a-InGaZnO₄ model prepared by cooling at 270 K/ps, Zn atom (with a share of the trapped electrons; neighbours O at 1.98, 2.17 and 2.20 Å; nearest metal In at 2.58 Å; 1.57 Å from the defect) at an O vacancy holding one H (charge -1; as H on metal; the missing O was bonded to 1 In, 1 Ga and 1 Zn; nearest metals Zn at 1.6 Å, In at 2.0 Å, Ga at 2.5 Å, Zn at 3.1 Å and Zn at 3.5 Å) by r2SCAN ΔSCF (remark: not checked against measurements; a learned potential made the glass; it may ionize in a larger cell; metals trap two of the electrons, and in HSE06 such forms are almost never as stable as charge +1; includes a lasting rearrangement of the glass; without the cell's charged background, about 0.2 eV higher per unit of positive charge) → Zn 2p BE shift vs. mean Zn BE of the defect-free film -0.02 eV